DFT results

formula; symmetry; system; functional; result
O9TeW2; P4/mmm; -; PET-OMat-S (machine-learned potential); cell volume per atom 14.2 Å3/atom
SrCaC2O6; Pmc21; +2.25% biaxial strain in the (001) plane, other dimensions held; PBE; "strain energy 5.386 meV/atom; mean in-plane normal stress in the tension-positive convention 3.270 GPa"
CoF3K; P4/mmm; at 3 GPa; LDA; total magnetic moment per atom 0.00 μB/atom
SbVS4; P-6m2; -; PBE+D3(BJ); "DOS within ~0.2 eV of E_F 0.524 states/eV per atom; spin polarisation of the electronic states near the Fermi level -28.64 %; max. atomic spin moment m_s 0.749 Bohr magnetons"